Simulation summary

[TPSS] Nb3Au (space group Pm-3n) (remark: doubtful: it includes the strain energy of another functional's geometry): formation energy = -0.10 eV/atom